Simulation summary

| compound | symmetry | theory | result |
|---|---|---|---|
| Ca2Cr5La8O30Ti5 | P-1 | r²SCAN+U | mean Bader charge (Ca) 1.61 e; mean Bader charge (La) 2.14 e; mean Bader charge (Cr) 1.86 e; mean Bader charge (Ti) 2.18 e; mean Bader charge (O) -1.35 e |
| F6In2Si | Fmmm | r²SCAN+rVV10 | mean Bader charge (In) 0.92 e; mean Bader charge (Si) 3.41 e; mean Bader charge (F) -0.88 e |
| AgMgPtZn | F-43m | DFT (r2SCAN) | mean Bader charge (Mg) 1.62 e; mean Bader charge (Pt) -1.58 e; mean Bader charge (Ag) -0.43 e; mean Bader charge (Zn) 0.39 e |
| Zr6PdC4 | Cmcm | DFT (r2SCAN) | mean Bader charge (Zr) 1.74 e; mean Bader charge (Pd) -2.02 e; mean Bader charge (C) -2.11 e |
| Cu2O4P | P-1 | DFT (r2SCAN) | mean Bader charge (Cu) 0.99 e; mean Bader charge (P) 3.87 e; mean Bader charge (O) -1.46 e |
| ILi | P63/mmc | r²SCAN+rVV10 | mean Bader charge (Li) 0.91 e; mean Bader charge (I) -0.91 e |
| Cs2NaCeF6 | Fm-3m | r²SCAN+U | mean Bader charge (Cs) 0.91 e; mean Bader charge (Na) 0.91 e; mean Bader charge (Ce) 2.27 e; mean Bader charge (F) -0.83 e |
| Bi3Sr | Pm-3m | r²SCAN+rVV10 | mean Bader charge (Sr) 1.34 e; mean Bader charge (Bi) -0.45 e |
| Pt2Sn4Sr3 | C2/m | DFT (r2SCAN) | mean Bader charge (Sr) 1.38 e; mean Bader charge (Pt) -1.43 e; mean Bader charge (Sn) -0.32 e |
| Sr2Ca3Zn4 | P21/c | DFT (r2SCAN) | mean Bader charge (Sr) 1.27 e; mean Bader charge (Ca) 1.26 e; mean Bader charge (Zn) -1.58 e |
| Au4O3Rb10 | I4/mmm | DFT (r2SCAN) | mean Bader charge (Rb) 0.78 e; mean Bader charge (Au) -0.83 e; mean Bader charge (O) -1.49 e |
| Br2FLa | P63/mmc | r²SCAN+rVV10 | mean Bader charge (La) 2.16 e; mean Bader charge (Br) -0.67 e; mean Bader charge (F) -0.82 e |
| C2SnZr4 | Cmcm | DFT (r2SCAN) | mean Bader charge (Zr) 1.49 e; mean Bader charge (Sn) -1.60 e; mean Bader charge (C) -2.19 e |
| AuGe2Zr | P4/nmm | DFT (r2SCAN) | mean Bader charge (Zr) 1.54 e; mean Bader charge (Au) -0.52 e; mean Bader charge (Ge) -0.51 e |
| ZrFe4Ni | F-43m | DFT (r2SCAN) | mean Bader charge (Zr) 1.54 e; mean Bader charge (Fe) -0.30 e; mean Bader charge (Ni) -0.36 e |
| CoNi3S4 | P-43m | DFT (r2SCAN) | mean Bader charge (Ni) 0.54 e; mean Bader charge (Co) 0.62 e; mean Bader charge (S) -0.56 e |
| BaPd2SbSn | P4/nmm | DFT (r2SCAN) | mean Bader charge (Ba) 1.30 e; mean Bader charge (Pd) -0.71 e; mean Bader charge (Sn) 0.19 e; mean Bader charge (Sb) -0.07 e |
| GaSrZn2 | Amm2 | DFT (r2SCAN) | mean Bader charge (Sr) 1.34 e; mean Bader charge (Zn) -0.40 e; mean Bader charge (Ga) -0.54 e |
| Sr2CuAsP | Pmmn | r²SCAN+rVV10 | mean Bader charge (Sr) 1.42 e; mean Bader charge (Cu) -0.04 e; mean Bader charge (As) -1.41 e; mean Bader charge (P) -1.39 e |
| B6Co21Cr2 | Fm-3m | DFT (r2SCAN) | mean Bader charge (Cr) 0.87 e; mean Bader charge (Co) 0.05 e; mean Bader charge (B) -0.47 e |
| InLa2N | Cmcm | DFT (r2SCAN) | mean Bader charge (La) 1.37 e; mean Bader charge (In) -0.92 e; mean Bader charge (N) -1.83 e |
| C6H5N3O4 | P-1 | r²SCAN+rVV10 | mean Bader charge (C) 0.12 e; mean Bader charge (H) 0.21 e; mean Bader charge (O) -0.50 e; mean Bader charge (N) 0.08 e |
| DyGa2Pd | Cmcm | DFT (r2SCAN) | mean Bader charge (Dy) 1.58 e; mean Bader charge (Pd) -1.13 e; mean Bader charge (Ga) -0.22 e |
| BaAgInSn2 | I-4m2 | DFT (r2SCAN) | mean Bader charge (Ba) 1.30 e; mean Bader charge (Ag) -0.38 e; mean Bader charge (In) 0.03 e; mean Bader charge (Sn) -0.47 e |